{"formula": "La3CdAlS7", "sg": "P6_3", "xc": "r2SCAN", "bandgap (r2SCAN, SOC not included) [eV]": 2.76}
{"formula": "LaBi2O4At", "sg": "P4/mmm", "xc": "r2SCAN", "bandgap (r2SCAN, SOC not included) [eV]": 0.84}
{"formula": "KYP2O7", "sg": "P2_1/c", "xc": "r2SCAN", "bandgap (r2SCAN, SOC not included) [eV]": 5.83}
{"formula": "BaSrLaBiO6", "sg": "Pc", "xc": "r2SCAN", "bandgap (r2SCAN, SOC not included) [eV]": 2.74}
{"formula": "Tl3VSe2S2", "sg": "Fmm2", "xc": "r2SCAN", "bandgap (r2SCAN, SOC not included) [eV]": 1.54}
{"formula": "AcMg2TaN4", "sg": "Pmn2_1", "xc": "r2SCAN", "bandgap (r2SCAN, SOC not included) [eV]": 2.41}
{"formula": "Cs2BaZnF6", "sg": "Fm-3m", "xc": "r2SCAN", "bandgap (r2SCAN, SOC not included) [eV]": 6.01}
{"formula": "KLi2AcBi2", "sg": "P-3m1", "xc": "r2SCAN", "bandgap (r2SCAN, SOC not included) [eV]": 0.95}
{"formula": "C10H16Cl6", "sg": "C2/c", "xc": "r2SCAN", "bandgap (r2SCAN, SOC not included) [eV]": 5.74}
{"formula": "Ag5AuF6", "sg": "C2/m", "xc": "r2SCAN", "bandgap (r2SCAN, SOC not included) [eV]": 0.69}
{"formula": "C12H24Si3", "sg": "Fdd2", "xc": "r2SCAN", "bandgap (r2SCAN, SOC not included) [eV]": 4.97}
{"formula": "RbTlMgBr6", "sg": "P312", "xc": "r2SCAN", "bandgap (r2SCAN, SOC not included) [eV]": 2.06}